DFT results

| compound | space group | system | theory | remark | result |
|---|---|---|---|---|---|
| AuCu3-type Sn3Y(111) surface | - | 13.4 Å film | DFT-PBEsol | doubtful | DOS near EF (about ±0.2 eV) 0.555 states/eV per atom |
| As5GaIn5Sb | P3m1 | neutral gallium-site vacancy, 48-atom cell | DFT-PBEsol | - | mean radial displacement of the defect's first coordination shell (positive outward) -0.147 Å; maximum host-atom displacement 0.686 Å |
| Al4PAs2Sb | P-42m | Ge substituting for P, 1 in 4 | rSCAN | - | calculated largest Eg near the Fermi energy 0.797 eV; calculated E_LUMO − E_HOMO 0.000 eV |
| MoGeSi | I4mm | Ta substituting for Mo, 1 in 9 | DFT-PBEsol | - | DOS near EF (about ±0.4 eV) 0.221 states/eV per atom |
| GeAs3 | Im-3m | - | DFT-PBEsol | - | G_VRH 55.10 GPa; modulus of elasticity (Hill average) 136.4 GPa |
| BeCdP4Sn2(100) surface | I-4 | 14.2 Å film | r²SCAN+rVV10 | - | surface energy σ 1.2 J m-2 |
| B2NP(11-20) surface | R3m | 8.6 Å film | DFT (r2SCAN) | - | ionization potential (IP) 5.0 eV |
| GePdPtSi | Pmn21 | - | PET-MAD-S 1.6 (machine-learned potential) | without LO-TO splitting | top zone-centre optical mode 352 cm⁻¹ |
| CuPt-ordered As2GaIn(11-20) surface | - | 4.2 Å film | DFT (LDA) | - | ionization potential (IP) 5.4 eV |
| SrPbCl4 | R-3m | (11-20) surface, 5.0 Å film | PBE0@PBE | - | E_vac − E_CBM 2.3 eV |
| zinc-blende CSn(110) surface | - | 7.2 Å film, hydrogen-capped | HSE06@PBE | - | ionization potential (IP) 5.0 eV |
| In2S3 | R-3m | sheet, 3 layers | r²SCAN+D3(BJ) | - | E_vac − E_CBM 5.9 eV |